Cu(hfac)2 adsorbed on Al/Cu-terminated η2-CuAl(001) (axes b < c < a), hfac: hexafluoroacetylacetonate by detailed balance with unit sticking on rev-vdW-DF2 (remark: this method missed its lab check on binding energies) → log10 k_des (s⁻¹) at 200 °C -36.1, log10 k_des (s⁻¹) at 300 °C -26.5, log10 k_des (s⁻¹) at 400 °C -19.7